DFT results

Crystal & Space group & Functional & Valence-band spin splitting [meV] & VB spin-splitting coefficient α [eV Å] & Conduction-band spin splitting [meV] & SOC-induced spin-splitting parameter α (conduction band) [eV Å] \\
\hline
C2H4LiN5O6 & C2/c & r²SCAN+SOC & 0.00 & 0.00 & 0.00 & 0.00 \\